Computed values

Co6Al [R-3], at 1.5 GPa by r2SCAN => lattice constant a 10.49 Å, lattice constant c 2.470 Å, density 8.062 g/cm³, mean distance to the nearest neighbour 2.417 Å, shortest distance from Co to its first shell of neighbours 2.409 Å, longest distance from Co to its first shell of neighbours 2.884 Å
intermetallic Ni$_3$CuAl$_6$ [P3m1, no. 156] by r2SCAN => lattice constant a 4.033 Å, lattice constant c 9.745 Å, density 4.856 g/cm³, mean distance to the nearest neighbour 2.409 Å